DFT results

Within HSE06, BaLuScTe4 (space group Pnma) is found to have a calculated bandgap of 1.19 eV. Within r2SCAN+rVV10, Heusler Ru2TiSn (space group Fm-3m) is found to have a volume of 15.2 Å3/atom.